polar orthorhombic Hf₀.₅Zr₀.₅O₂(001) thin film (space group Pca2_1) with silicon-terminated WSi₂(001) top and bottom electrodes shorted together, 8 cation planes thick, ordered alloy, tetragonal WSi2 strained to fit the film, abrupt single-domain model, polarization counted from cubic fluorite, planes counted from the interface that the polarization points away from; r2SCAN+rVV10 (remark: not checked against measurements); density of states at the Fermi level in cation plane 1: 0.061 per eV per cation; density of states at the Fermi level in cation plane 2: 0.0031 per eV per cation; density of states at the Fermi level in cation plane 3: 0.00019 per eV per cation; density of states at the Fermi level in cation plane 4: 1.4e-05 per eV per cation; density of states at the Fermi level in cation plane 5: 2.4e-05 per eV per cation; density of states at the Fermi level in cation plane 6: 0.00033 per eV per cation